trigonal BiTiGeO₆ (P-31c, #163) by r2SCAN → V/N 11.6 Å³/atom
monoclinic BaCaSbF₇ (P2₁/c, #14) by r2SCAN → V/N 16.2 Å³/atom
monoclinic CuZnP₂O₇ (P2₁/c, #14) by r2SCAN → V/N 10.8 Å³/atom
monoclinic Zr₅Pt (Cm, #8) by r2SCAN → V/N 22.0 Å³/atom
tetragonal SmIr₂Si₂ (I4/mmm, #139) by r2SCAN → V/N 16.8 Å³/atom
orthorhombic Y₂Zn (Pnma, #62) by r2SCAN → V/N 25.9 Å³/atom
rhombohedral La₈AuAs₃Te₄ (R-3m, #166) by r²SCAN+rVV10 → V/N 31.7 Å³/atom
cubic Cu₃Co₃Te₂O₁₂ (I2₁3, #199) by r²SCAN+U → V/N 11.0 Å³/atom
triclinic C₁₁H₁₃N₅O₅ (P1, #1) by r²SCAN+rVV10 → V/N 8.3 Å³/atom
orthorhombic Sr₅ZnGa₆S₁₅ (Ama2, #40) by r2SCAN → V/N 23.6 Å³/atom
tetragonal CaAl₆ (P4/nbm, #125) by r2SCAN → V/N 19.9 Å³/atom
orthorhombic YSc₃Ga₂ (Immm, #71) by r2SCAN → V/N 22.9 Å³/atom